Computed values

Task: estimate the G0W0 from r2SCAN, before the exciton result for PdRe2O8 (P-4).
Answer: calculated QP gap Eg (G₀W₀, no e–h interaction) 3.58 eV

Task: estimate the HSE06 hybrid DFT result for Cu3ScGa2O6 (P-3m1, No. 164) (remark: with a line 85% as strong at 621 cm⁻¹).
Answer: ν (strongest IR line, HSE06) 394 1/cm